Computed values

Ga<sub>9</sub>Mn<sub>2</sub>Sc<sub>3</sub> in Immm
functional: r2SCAN
mean atoms-in-molecules (AIM) basin volume for Sc: 12.2 Å3
mean atoms-in-molecules (AIM) basin volume for Mn: 14.1 Å3
mean atoms-in-molecules (AIM) basin volume for Ga: 18.6 Å3